Computed values

[r2SCAN] Mn3 O1 Sn1 (space group P-4m2): average DOS within approximately ±0.4 eV of the Fermi level = 0.362 states/eV per atom, largest atomic spin magnetic moment = 4.110 μB
[PBE] Nb1 O8 Ti1 V2 (space group Pmmm), under 20 GPa: average DOS within approximately ±0.4 eV of the Fermi level = 0.447 states/eV per atom, spin polarisation near the Fermi level = 77.99 %, largest atomic spin magnetic moment = 1.153 μB
[PBE] Hf1 N3 Zr2 (space group P-3m1), +0.5% strain applied along the [11-20] axis: average DOS within approximately ±0.4 eV of the Fermi level = 0.268 states/eV per atom, ΔE vs. the undeformed cell = 0.380 meV per atom, uniaxial stress (tension positive) = 2.122 GPa
[PBEsol] Hf2 N6 Nb3 Ti1 (space group P3m1): average DOS within approximately ±0.4 eV of the Fermi level = 0.394 states/eV per atom
[r2SCAN] Fe (space group I4/mmm), -3.6% biaxial strain in the (110) plane, other dimensions held: average DOS within approximately ±0.4 eV of the Fermi level = 1.075 states/eV per atom, largest atomic spin magnetic moment = 2.283 μB [experiment: unstrained Fe (fcc, Fm-3m): ordered moment = 0.7 μB (for Fe, metastable fcc phase)]
[PBEsol] KOs2S6 (space group Fd-3m), at 8 GPa: average DOS within approximately ±0.4 eV of the Fermi level = 0.775 states/eV per atom
[LDA] B1 N2 Sb1 (space group P-6m2), same cell size and shape as AlBN2: average DOS within approximately ±0.4 eV of the Fermi level = 0.220 states/eV per atom
[PBEsol] Ge3 Si1 Ti2 (space group C222), under biaxial strain of +1% in the (001) plane (remark: doubtful: the average over energy may be far from the value at the Fermi level itself, and can even change the other way): average DOS within approximately ±0.4 eV of the Fermi level = 0.360 states/eV per atom